{"compound": "bare Ta(110) surface", "system": "O atom (in CO; bonded to C, and to 2 Ta of the surface) of the adsorbed product of the step Mo(CO)6 → Mo(CO)5* + CO*, surface concentration Γ = 0.81 nm⁻²", "method": "PBEsol ΔSCF on r2SCAN+rVV10 geometries", "remark": "its lab check passed, but had no case like this; the product may have lower forms", "core-level O 1s binding energy (from the Fermi level, calibrated to one measured line) [eV]": 531.85}
{"compound": "a-HfO2 terminated by OH at an areal density of 6.7 nm⁻²", "system": "band of the O-H stretch of weakly hydrogen-bonded OH bonded to two Hf (the higher in wavenumber of 2 such; 2 modes per cell) at the reacting site before the step O-H* + O-HfCl3* → (O)2HfCl2* + HCl (earlier: HfCl4 binds at O-H and loses Cl as HCl), simulation cell of 1.2 nm²", "method": "rev-vdW-DF2", "remark": "such values missed their lab check in r2SCAN+rVV10; one small patch, and a learned potential made the glass", "harmonic wavenumber (intensity-weighted mean) [cm-1]": 3614}
{"compound": "interstitial H in amorphous In-Ti-O with an In/Ti atomic ratio of 5/1", "system": "E_F at the CBM, referenced to ½H2", "method": "DD-PBE0", "remark": "a learned potential made the glass; not checked against measurements; single trapped electrons weren't searched, and may be lower in hybrids; some of its traps are shallow in r2SCAN, and may ionise in a larger cell", "standard deviation over sites of the formation energy (charge -1) [eV]": 0.40}
{"compound": "Ga2O3 in the amorphous state", "system": "O atom (bonded to 3 Ga at 1.86 to 1.89 Å), non-defective cell, melt-quench realization 7", "method": "HSE06 on r2SCAN geometries", "remark": "such values missed their lab check; a learned potential made the glass", "quadrupole coupling C_Q of ¹⁷O [MHz]": 5.47}
{"compound": "HfZrO4", "space_group": "Pc", "system": "C on O's site next to Mg on Hf's site, an ordered alloy, in its lowest form at each charge", "method": "DD-r2SCAN", "remark": "not checked against measurements", "lowest principal value of the elastic dipole (positive if it expands the crystal) (charge +2, Fermi level at the valence band top) [eV]": -1.0, "middle principal value of the elastic dipole (positive if it expands the crystal) (charge +2, Fermi level at the valence band top) [eV]": 6.3, "highest principal value of the elastic dipole (positive if it expands the crystal) (charge +2, Fermi level at the valence band top) [eV]": 11.5}
{"compound": "Al2Lu", "space_group": "Fd-3m, cubic", "system": "vacancy–oxygen complex (v_Al–O_i)", "method": "PBEsol + defect scattering theory", "remark": "not checked against measurements", "residual resistivity in the dilute limit [μΩ cm per at.%]": 35.9}
{"compound": "a-InGaZnO (In:Ga:Zn = 2:3:1)", "system": "O atom (neighbours Ga at 1.85 Å (which has 3 O), Ga at 1.92 Å (5 O), In at 2.30 Å (5 O); 2.5 Å from the defect) at an O vacancy with one H 2.3 Å away (charge 0; as H on metal; the missing O was bonded to 2 In and 1 Ga; the metals nearest to the vacant site are Ga at 1.7 Å, In at 1.8 Å, In at 2.5 Å, Ga at 2.9 Å and Zn at 3.1 Å)", "method": "LAK on r2SCAN geometries", "remark": "a learned potential made the glass; this form is never the stable one in HSE06", "net s spin on the atom (in its PAW sphere) [electrons]": 0.005, "net p spin on the atom (in its PAW sphere) [electrons]": 0.035}
{"compound": "gaseous MoCl(OEt)", "system": "name: chloro(ethoxo)molybdenum", "method": "G0W0@ωB97X-D3(BJ)//ωB97X-D3(BJ)", "remark": "not checked against measurements", "binding energy of occupied level 13 (counted from the highest, with levels of like energy grouped) [eV]": 12.6, "binding energy of occupied level 14 (counted from the highest, with levels of like energy grouped) [eV]": 13.9, "binding energy of occupied level 15 (counted from the highest, with levels of like energy grouped) [eV]": 15.0, "binding energy of occupied level 16 (counted from the highest, with levels of like energy grouped) [eV]": 16.0, "binding energy of occupied level 17 (counted from the highest, with levels of like energy grouped) [eV]": 16.5, "binding energy of occupied level 18 (counted from the highest, with levels of like energy grouped) [eV]": 20.7}